crystal	symmetry	system	method	remark	result
Si (silicon)	-	interstitial Mn, charge 0, spin 3/2, about C3v symmetry, nucleus: Si with 4 Si at 2.34 to 2.40 Å and 1 Mn at 2.78 Å, 2.78 Å from the atom with the most spin, mean of 3 alike	r2SCAN on HSE06 geometries	-	net spin on the atom (in its Voronoi cell) -0.035 electrons
Ru(0001) (clean surface)	-	surface Ru atom (bonded to 9 Ru, and to Co of the adsorbate; level with the adsorbate-free surface's top heavy atom) beside reacted CoCp(CO)2 (split into C6H5CoO (on Ru) and CO (on Ru)), coverage 0.99 per nm²	r2SCAN ΔSCF on r2SCAN+rVV10 geometries	its lab check passed, but had no case like this; other products may be lower	core-level Ru 3d5/2 binding energy (from the Fermi level, calibrated to one measured line) 279.76 eV; core-level Ru 3d5/2 binding-energy shift (relative to the substrate's own line) -0.23 eV; initial-state part of the Ru 3d5/2 shift (relative to the substrate's own line) -0.17 eV; final-state (screening) part of the Ru 3d5/2 shift (relative to the substrate's own line) -0.06 eV
antipolar orthorhombic (Pbca) ZrO2 with Y on 6.25% of the cation sites and compensating vacancies on 1.56% of the O sites, with the dopants filling adjacent cation planes in turn, normal to the polar phase's c axis	-	stress-free, Zr30Y2O63 cell	PBEsol	-	shortest edge of the pseudocubic cell 5.039 Å; middle edge of the pseudocubic cell 5.098 Å; longest edge of the pseudocubic cell 5.255 Å
4H-silicon carbide	P63mc	Er replacing C, 4H polytype, quasi-cubic (k) C site, charge +3, Er relaxed off the site, like an interstitial beside a vacancy, no free-carrier scattering, 1e20 defects/cm³, averaged over directions	PBEsol (partly with r2SCAN force constants) + T-matrix and Boltzmann transport	the same calculation in r2SCAN missed its lab check on dopants that give free carriers; from a small supercell, whose images affect the defect strongly; sensitive to a small gap between the defect's levels	lattice thermal conductivity at 300 K (with only the defect's mass change) 130 W/(m K)
protolytic equilibrium [InF3(H2O)4] ⇌ H⁺ + [InF3(OH)(H2O)2]⁻ + H2O in aqueous medium	-	-	DLPNO-CCSD(T)/CBS//B3LYP-D4 plus ωB97M-V/SMD solvation with no outer waters and a literature proton hydration energy	the same calculation in ωB97M-V/SMD missed its lab check; the method's mean absolute error on like measurements is 4.4 log units	pKa at 25 °C 4.2
reaction [Cu(H2O)6]²⁺ + C3H6NO3⁻ ⇌ [Cu(C3H6NO3)(H2O)4]⁺ + 2 H2O in aqueous solution	-	ligand, in any protonation state: L-serinate	PBE0-D3(BJ)/SMD//B3LYP-D4 with 12 explicit outer waters	the same calculation in ωB97M-V/SMD missed its lab check; the method's mean absolute error on like measurements is 2.2 log units	log10 of the binding constant at 25 °C 11.9
a free-standing (010) film of 6 cation layers cut from monoclinic (P21/c) Hf0.5Zr0.5O2	-	Hf and Zr in alternate planes, at -3% biaxial strain, bare	r2SCAN+rVV10	not checked against measurements; the k-mesh can miss a band edge	ionisation energy (face with the higher vacuum level) 8.43 eV; ionisation energy (face with the lower vacuum level) 8.39 eV; electron affinity (face with the higher vacuum level) 4.33 eV; electron affinity (face with the lower vacuum level) 4.29 eV; computed band gap (counting any surface states) 4.10 eV
Al single atom on pristine 1H-phase WS2 monolayer, free-standing	-	-	HSE06+rVV10 on r2SCAN+rVV10 geometries	the same calculation in r2SCAN+rVV10 missed its lab check	binding energy (at its deepest site, against the free atom, positive if bound) 1.16 eV; energy relative to the free atom (at the transition state for passing through) 2.88 eV
a-InGaZnO (In:Ga:Zn = 1:1:4)	-	In atom (bonded to 6 O at 2.13 to 2.36 Å), defect-free, quenched sample 4	r²SCAN	such values missed their lab check, which had only other elements; a learned potential made the glass	quadrupole coupling C_Q of ¹¹⁵In -194 MHz; field-gradient asymmetry η 0.35
a-InGaZnO4 at a low density of 5.53 g/cm³	-	Zn atom (bonded to 5 O; to 4 O without the defect; 2.91 Å from the defect) at interstitial H (charge +1; as a hydroxyl; nearest metals Ga at 2.3 Å, Zn at 2.6 Å, Zn at 2.9 Å, Zn at 3.6 Å and Zn at 3.6 Å)	r²SCAN	not checked against measurements; a learned potential made the glass; includes a lasting rearrangement of the glass; without the cell's charged background, about 0.2 eV higher per unit of positive charge; with the core hole its sign may differ	initial-state Zn 1s binding-energy shift (relative to its element's mean in the defect-free film) -0.08 eV; initial-state Zn 1s binding-energy shift (relative to the same atom without the defect) 0.30 eV
the gas-phase reaction Pt(MeCp)Me3 + H2O → PtMe3(OH) + MeCpH	-	-	transition-state theory on r2SCAN-D4//PBE0-D3(BJ)	not checked against measurements; the saddle lies below the separated products; a structure keeps a stray imaginary mode; the barrier from the reactants' complex may be much higher	log10 of the rate per molecule in s⁻¹ under 100 Pa of the co-reactant (200 °C) -7.0; log10 of the rate per molecule in s⁻¹ under 100 Pa of the co-reactant (300 °C) -4.3; log10 of the rate per molecule in s⁻¹ under 100 Pa of the co-reactant (400 °C) -3.3
the gas-phase ligand exchange InCl3 + SiH2Cl2 → InHCl2 + SiHCl3	-	-	transition-state theory with Eckart tunneling on PW6B95-D3(BJ)//ωB97X-D3(BJ)	not checked against measurements	log10 of the rate constant in cm³ molecule⁻¹ s⁻¹ (100 °C, high-pressure limit) -24.0; log10 of the rate constant in cm³ molecule⁻¹ s⁻¹ (200 °C, high-pressure limit) -22.0; log10 of the rate constant in cm³ molecule⁻¹ s⁻¹ (300 °C, high-pressure limit) -20.8; log10 of the rate constant in cm³ molecule⁻¹ s⁻¹ (400 °C, high-pressure limit) -19.9